formula & case & method & remark & result \\
\hline
breakdown of CCHCHCCO already adsorbed on rhodium (211) into CCHCHC* and CO* & - & r2SCAN+rVV10//rev-vdW-DF2 & the same calculation in rev-vdW-DF2 missed its lab check; the slab's lower magnetic state isn't used & activation barrier from the adsorbed reactant 0.47 eV \\
H atom transfer from adsorbed PH$_{2}$ to the Si-terminated Mo$_{3}$Si(110) surface, leaving PH* & - & RPBE//rev-vdW-DF2 & - & activation barrier from the adsorbed reactant 0.34 eV \\
reaction Ru(EtCp)2* → Ru(EtCp)* + (EtCp)* on Ru(0001) precovered with 7.5 NH per nm² & simulation cell of 1.59 nm² in the surface plane & r2SCAN+rVV10//rev-vdW-DF2 & the same calculation in rev-vdW-DF2 missed its lab check on clean surfaces' barriers; a lower path, on which other bonds change too, may exist; the path may rise further; only an estimate, as no saddle converged & activation barrier from the adsorbed reactant 2.18 eV; energy of the transition state relative to the gas-phase reactant 0.85 eV \\
elementary step SiCl$_{3}$N(CH$_{3}$)$_{2}$* + * → N(CH$_{3}$)$_{2}$* + SiCl$_{3}$* on tetragonal WSi$_{2}$(112) with Si termination & - & rev-vdW-DF2 & this method missed its lab check; only an estimate, as no saddle converged & activation barrier from the adsorbed reactant 1.24 eV; energy of the transition state relative to the gas-phase reactant 0.27 eV \\
the reaction TiBr2* → TiBr* + Br* on Si-terminated C49-TiSi2(021) (axes a < c < b) & - & r2SCAN+rVV10//rev-vdW-DF2 & the same calculation in rev-vdW-DF2 missed its lab check & activation barrier from the adsorbed reactant 0.19 eV \\
formation of MoOCl* and O* from MoO$_{2}$Cl* on the Mo/N-terminated β-Mo$_{2}$N(001) slab & - & RPBE//rev-vdW-DF2 & - & activation barrier from the adsorbed reactant 1.00 eV \\
CH$_{3}$NH$_{2}$* → CH$_{2}$NH$_{2}$* + H* on Mo(321) & - & rev-vdW-DF2 & this method missed its lab check & activation barrier from the adsorbed reactant 0.63 eV; energy of the transition state relative to the gas-phase reactant -0.74 eV \\
the reaction AlHF* → AlH* + F* on Al-terminated Al3Ta(110) & - & optB88-vdW//rev-vdW-DF2 & the same calculation in rev-vdW-DF2 missed its lab check; the top lies below the separated reactants or products & activation barrier from the adsorbed reactant 0.60 eV \\
dissociation of adsorbed AlH$_{2}$(CH$_{3}$CH(CH$_{3}$)O) into adsorbed AlH$_{2}$ and adsorbed CH$_{3}$CH(CH$_{3}$)O on Al-terminated Al$_{3}$Ti(110) & - & optB88-vdW//rev-vdW-DF2 & the same calculation in rev-vdW-DF2 missed its lab check & activation barrier from the adsorbed reactant 0.47 eV; energy of the transition state relative to the gas-phase reactant -1.91 eV \\
CHNH$_{2}$* → NH$_{2}$* + CH* on the Si-terminated (10-11) surface of hexagonal MoSi$_{2}$ & - & r2SCAN+rVV10//rev-vdW-DF2 & the same calculation in rev-vdW-DF2 missed its lab check & activation barrier from the adsorbed reactant 0.75 eV \\
WO$_{2}$Br* → WO$_{2}$* + Br* on W(110) & - & rev-vdW-DF2 & this method missed its lab check; an earlier saddle may be higher & activation barrier from the adsorbed reactant 0.32 eV \\
reaction Ti(N(CH3)2)2(CH3)Cl* → Ti(N(CH3)2)2Cl* + CH3* on Al-terminated γ-TiAl(110) & - & rev-vdW-DF2 & this method missed its lab check & activation barrier from the adsorbed reactant 0.57 eV \\